Relaxed structures from a DFT study of C on Al's site next to La on Al's site in Al2O3 (R-3c)

They can include metastable forms, forms that only their symmetry keeps from distorting, and reference structures, such as a clean host or a free molecule. Many lattices were held, and may come from another functional. Learned potentials proposed many of the starting structures, and made any amorphous part.

A supercell with the defect (74 Al, 1 C, 1 La and 114 O atoms, charge +2, net moment 1 μB), relaxed in HSE06:
190
Lattice="4.7596 10.9917 -4.3321 7.1393 -9.6178 -4.3321 -11.8989 -1.374 -4.3321" pbc="T T T"
Al 0.011 -0.004 -11.083
Al 4.724 0.101 -10.959
Al 0.017 -2.749 -10.587
Al -2.37 1.368 -10.59
Al 2.357 1.403 -10.576
O -3.116 -5.373 -9.764
O -0.918 -4.122 -9.76
O 1.683 -2.838 -9.773
O -0.701 -1.257 -9.779
O 4.071 -1.253 -9.77
O 1.478 0.009 -9.752
O -0.712 1.266 -9.761
O -0.937 4.112 -9.751
O -3.143 5.326 -9.756
O -3.105 -2.846 -9.729
O -3.299 -0.001 -9.739
O 6.226 0.043 -9.684
O 3.998 1.285 -9.693
O -3.116 2.829 -9.73
O 1.641 2.898 -9.74
Al -2.415 6.781 -8.989
Al -4.76 -5.51 -8.935
Al -0.002 -5.492 -8.916
Al -2.338 -1.358 -8.941
Al 2.4 -1.366 -8.913
Al -0.003 2.748 -8.908
Al -4.776 2.754 -8.911
Al 4.726 2.785 -8.869
Al 7.14 -1.366 -8.828
Al -4.757 -8.261 -8.425
Al -2.365 -4.125 -8.44
Al 2.385 -4.127 -8.426
Al -4.757 0 -8.436
Al 0.039 0.01 -8.448
Al 4.774 0.022 -8.364
Al 9.526 -0.013 -8.378
Al -2.383 4.096 -8.433
Al 2.355 4.164 -8.416
Al -4.747 8.255 -8.426
O -6.432 -2.669 -7.689
O -3.822 -9.626 -7.582
O -6.41 -8.373 -7.58
O -1.66 -8.353 -7.56
O -4.019 -6.777 -7.582
O 0.723 -6.737 -7.553
O -6.223 -5.549 -7.626
O -1.46 -5.48 -7.567
O 3.307 -5.51 -7.584
O -4.022 -4.277 -7.62
O 0.742 -4.233 -7.597
O 5.485 -4.247 -7.575
O -1.597 -2.629 -7.637
O 3.127 -2.637 -7.615
O 7.87 -2.634 -7.565
O 0.953 -1.369 -7.602
O 5.687 -1.366 -7.562
O 10.457 -1.378 -7.571
O -1.605 -0.115 -7.638
O 3.123 -0.106 -7.58
O 7.877 -0.115 -7.557
O 0.749 1.508 -7.596
O 5.485 1.508 -7.55
O 10.248 1.478 -7.586
O 8.059 2.736 -7.586
O -6.22 2.769 -7.62
O -1.442 2.759 -7.579
O 3.291 2.779 -7.567
O -4.025 4.017 -7.579
O 5.472 4.025 -7.571
O 0.712 4.054 -7.572
O -6.39 5.618 -7.588
O -1.667 5.626 -7.579
O 3.016 5.682 -7.571
O -3.746 6.915 -7.576
O -6.387 8.133 -7.588
O -3.992 9.722 -7.574
O -3.871 -1.338 -7.509
O -6.364 -0.126 -7.465
O -4.031 1.444 -7.49
O 0.634 7.083 -7.525
C -0.025 8.195 -7.481
O -1.32 8.196 -7.435
Al -7.153 -6.895 -6.758
Al -4.722 -2.853 -6.768
Al 0.059 -2.756 -6.764
Al -2.373 -6.854 -6.734
Al 2.394 -6.864 -6.735
Al 4.757 -2.758 -6.745
Al 9.531 -2.751 -6.738
Al -7.171 1.433 -6.729
Al -2.292 1.374 -6.735
Al 2.39 1.382 -6.743
Al 7.142 1.379 -6.733
Al -0.077 5.444 -6.672
Al -4.756 5.519 -6.742
Al 4.747 5.5 -6.749
Al -7.285 -1.471 -6.36
Al -4.758 -5.561 -6.312
Al 0.011 -5.491 -6.26
Al -2.242 -1.424 -6.333
Al 2.386 -1.372 -6.271
Al -9.55 2.755 -6.256
Al -4.75 2.827 -6.272
Al 0.045 2.76 -6.251
Al 7.118 6.844 -6.278
Al 2.326 -9.525 -6.193
Al 4.768 -5.509 -6.243
Al 7.144 -1.382 -6.221
Al 4.758 2.759 -6.236
Al -2.407 6.813 -6.182
Al 2.455 6.865 -6.185
O -5.623 -4.124 -5.544
O -3.242 -2.716 -5.544
O -5.785 -2.055 -5.481
O 4.021 -1.507 -5.453
O 4.012 -9.78 -5.437
O 1.623 -8.09 -5.374
O 6.409 -8.149 -5.411
O 3.839 -6.876 -5.402
O -0.946 -6.834 -5.394
O -3.151 -5.55 -5.385
O 1.655 -5.602 -5.417
O 6.425 -5.628 -5.422
O -0.708 -4 -5.43
O 4.031 -4.025 -5.425
O -8.12 -2.811 -5.417
O 1.488 -2.761 -5.434
O 6.217 -2.769 -5.436
O -10.235 -1.492 -5.413
O -0.646 -1.509 -5.437
O -7.821 0.076 -5.396
O -2.714 0.095 -5.434
O 1.671 0.12 -5.425
O 6.418 0.12 -5.409
O -10.439 1.357 -5.418
O -0.822 1.434 -5.392
O 3.862 1.371 -5.392
O -5.845 1.666 -5.42
O -3.11 2.601 -5.39
O 6.412 2.632 -5.39
O -7.96 2.668 -5.391
O 1.682 2.653 -5.418
O -0.735 4.232 -5.402
O -5.491 4.284 -5.426
O 4.015 4.256 -5.431
O -3.303 5.462 -5.408
O 1.431 5.527 -5.445
O 6.21 5.489 -5.428
O -0.755 6.758 -5.369
O 4.063 6.768 -5.404
O 1.673 8.318 -5.372
O 6.404 8.331 -5.417
O 3.856 9.609 -5.396
La -4.801 -0.206 -5.064
Al -2.373 -4.024 -4.683
Al 4.757 -8.256 -4.576
Al 2.384 -4.132 -4.588
Al 4.764 -0.052 -4.622
Al -9.502 -0.004 -4.57
Al 0.024 0.002 -4.587
Al 2.382 4.134 -4.573
Al 4.787 8.249 -4.551
Al -2.381 4.09 -4.546
Al 2.372 -6.867 -4.084
Al 0.013 -2.754 -4.115
Al 4.752 -2.788 -4.117
Al 2.384 1.377 -4.099
Al -0.008 5.499 -4.052
Al 4.766 5.506 -4.1
Al -7.169 1.422 -4.047
Al -2.328 1.371 -4.049
O 3.098 -5.398 -3.251
O 0.904 -4.128 -3.261
O -1.69 -2.866 -3.256
O 3.101 -2.886 -3.257
O 0.719 -1.279 -3.25
O 3.27 -0.034 -3.271
O 0.925 4.122 -3.256
O 3.103 5.393 -3.275
O -1.45 -0.033 -3.221
O -3.972 1.214 -3.167
O 0.74 1.249 -3.24
O -1.636 2.856 -3.233
O 3.107 2.858 -3.248
O -4.146 -1.683 -3.109
O -6.266 0.039 -3.133
Al 2.333 -1.43 -2.414
Al 0.012 2.736 -2.402
Al -2.292 -1.408 -2.321
Al 0.021 0.006 -1.921
